Formula; Space group; Case; Functional; Remark; Result
ZrS2; -; 2D slab, two monolayers stacked with a 180° twist, sulfur above zirconium; PBE+D3(BJ); -; binding energy of the two layers 0.363 J/m²
NiCoSi2Ge2; R-3m; SL with (m, n) = (4, 4); LDA; -; density of states within about 0.4 eV of the Fermi level 0.256 states/eV per atom
AgAlSeS; P-4; 2 + 2 superlattice; PBEsol; -; volume 22 Å³ per atom
LiB; P63/mmc; -; PBEsol; -; "lattice constant a 3.986 Å; lattice constant c 3.107 Å; density 1.379 g/cm³; mean distance to the nearest neighbour 1.927 Å; mean distance from Li to its 3 nearest neighbours 2.301 Å"
HgGeN2; P3m1; -; MACE-MPA-0 (machine-learned potential); -; energy of formation 0.6 eV per atom
RbCsSe; P4/nmm; SL with (m, n) = (1, 1); PBEsol; doubtful; hole mass (harmonic mean over directions) 2.109 m_e
OsAsP; P2/m; SL with (m, n) = (1, 1); PBEsol; -; volume 16 Å³ per atom
Bi2S3; -; 2D slab, parallel-stacked bilayer, S on top of S; HSE06+D3(BJ); -; electron affinity 5.1 eV
α-Ti; P63/mmc; -; PBE; -; density of states within about 0.4 eV of the Fermi level 1.261 states/eV per atom
CdMgSe2; I-42d; -; PET-OMAD-S (machine-learned potential); -; energy of formation -0.9 eV per atom
Li2NaKTe2; Pccm; SL with (m, n) = (2, 2); PBEsol; -; mean electron mass 0.23 electron masses
NiFeB2; Pmn21; -; MACE-MPA-0 (machine-learned potential); -; energy of formation -0.3 eV per atom